Simulation summary

r2SCAN gives the (112) surface of HfVGe in I4/mmm a work function of 4.31 eV.
r2SCAN predicts that the (3 3 2) surface of Nb$_2$Si (niobium silicide) in I4/mcm has a work function of 4.19 eV.